compound, case, method, result
second intermediate (Int2) in aqueous HF/H3O⁺ cleavage of the Hf-O bond in the Hf(OH)F2-OHf(OH)3 HfO2 cluster model, "3 further explicit waters, etchant at 1 mol/L, its parts already together, a path on which the metal first binds the new group; at this point: with the bond whole and a new group other than water on the metal", B3LYP-D4/C-PCM, Hf–O(leaving group) distance 2.149 Å
transition state of the gas-phase reaction Hf(MeCp)2(CH3)2 + HOSiH2OSiH2OH → Hf(OSiH2OSiH2OH)(MeCp)2(CH3) + CH4, "singlet path, step 1 of 2; path: direct proton transfer from the second OH; second reactant: a molecular model of a pair of neighbouring silanols; surface modeled: silica", ωB97X-D3(BJ), d(Hf–O) for the bond formed by the reaction 4.38 Å; Hf-O Mayer bond order (bond formed by the reaction) 0.02; d(H–C) for the bond formed by the reaction 1.59 Å; H-C Mayer bond order (bond formed by the reaction) 0.25; d(H–O) for the bond formed by the reaction 2.15 Å; H-O Mayer bond order (bond formed by the reaction) 0.00
TS1 structure on the aqueous-phase pathway for Hf–O scission of HfF3-OHf(OH)3 (a molecular model of HfO2) by the HF2⁻ anion, "3 further explicit waters, etchant at 1 mol/L, a path on which the metal first binds the new group; at this point: Hf-F forms and H transfer", B3LYP-D4/C-PCM, "Hf–O(leaving group) distance 2.137 Å; magnitude of the imaginary wavenumber 76 cm⁻¹; Hf···F distance for the bond being formed 3.317 Å; ∠(forming bond, bond to LG) 72 deg"
"Hf(OH)2F-OHf(OH)3 + H2O2 (aq), TS3 of Hf-O cleavage, HfO2 cluster model, O-O bond of H2O2 preserved", "3 further explicit waters, etchant at 1 mol/L, a path on which the metal first binds the new group; at this point: H transfer", B3LYP-D4/C-PCM, Hf–O(leaving group) distance 2.165 Å; magnitude of the imaginary wavenumber 393 cm⁻¹
third transition state in the aqueous cleavage of the Hf-O bond of Hf(OH)3-OY(OH)2(H2O) (a cluster model of doped or mixed HfO2) by H3PO4, "3 further explicit waters, etchant at 1 mol/L, a path on which the metal first binds the new group; at this point: Hf-O breaks", B3LYP-D4/C-PCM, Hf–O(leaving group) distance 2.734 Å; magnitude of the imaginary wavenumber 179 cm⁻¹